{"formula": "tetragonal RuU2C2", "sg": "I4/mmm", "xc": "DFT-r2SCAN", "root-mean-square displacement of U along one axis at 298 K [Å]": 0.063, "root-mean-square displacement of Ru along one axis at 298 K [Å]": 0.081, "root-mean-square displacement of C along one axis at 298 K [Å]": 0.083}
{"formula": "monoclinic La2OSe2", "sg": "P21/c", "xc": "DFT-r2SCAN", "root-mean-square displacement of La along one axis at 298 K [Å]": 0.085, "root-mean-square displacement of O along one axis at 298 K [Å]": 0.094, "root-mean-square displacement of Se along one axis at 298 K [Å]": 0.097}
{"formula": "monoclinic barium metatantalate (BaTa2O6)", "sg": "C2/m", "xc": "DFT-r2SCAN", "root-mean-square displacement of Ba along one axis at 298 K [Å]": 0.117, "root-mean-square displacement of Ta along one axis at 298 K [Å]": 0.070, "root-mean-square displacement of O along one axis at 298 K [Å]": 0.099}
{"formula": "tetragonal iron(III) oxyfluoride (FeOF)", "sg": "P42/m", "xc": "r2SCAN+U", "root-mean-square displacement of Fe along one axis at 298 K [Å]": 0.068, "root-mean-square displacement of O along one axis at 298 K [Å]": 0.079, "root-mean-square displacement of F along one axis at 298 K [Å]": 0.088}
{"formula": "monoclinic MnCu4Si2S7", "sg": "C2", "xc": "DFT-r2SCAN", "root-mean-square displacement of Cu along one axis at 298 K [Å]": 0.122, "root-mean-square displacement of Mn along one axis at 298 K [Å]": 0.114, "root-mean-square displacement of Si along one axis at 298 K [Å]": 0.084, "root-mean-square displacement of S along one axis at 298 K [Å]": 0.092}
{"formula": "monoclinic NiMgAgF6", "sg": "C2/c", "xc": "r2SCAN+U", "root-mean-square displacement of Ag along one axis at 298 K [Å]": 0.088, "root-mean-square displacement of Mg along one axis at 298 K [Å]": 0.095, "root-mean-square displacement of Ni along one axis at 298 K [Å]": 0.089, "root-mean-square displacement of F along one axis at 298 K [Å]": 0.113}
{"formula": "Tb(SO4)F·H2O", "sg": "P21/c", "xc": "DFT-r2SCAN", "root-mean-square displacement of Tb along one axis at 298 K [Å]": 0.078, "root-mean-square displacement of H along one axis at 298 K [Å]": 0.196, "root-mean-square displacement of S along one axis at 298 K [Å]": 0.074, "root-mean-square displacement of O along one axis at 298 K [Å]": 0.107, "root-mean-square displacement of F along one axis at 298 K [Å]": 0.099}
{"formula": "monoclinic MoV2F8", "sg": "C2/m", "xc": "r2SCAN+U", "root-mean-square displacement of V along one axis at 298 K [Å]": 0.080, "root-mean-square displacement of Mo along one axis at 298 K [Å]": 0.082, "root-mean-square displacement of F along one axis at 298 K [Å]": 0.114}